r²SCAN+rVV10 predicts that SiH2(NEt2)2 adsorbed on α-quartz SiO2(0001) with 9.7 geminal silanols per nm² (coverage 0.70 per nm², intact) has a shortest hydrogen bond (O-H···N, from the surface's H to the acceptor) of 1.59 Å, a largest change in Si-N bond length on adsorption of 0.055 Å and a largest change in C-N bond length on adsorption of 0.023 Å.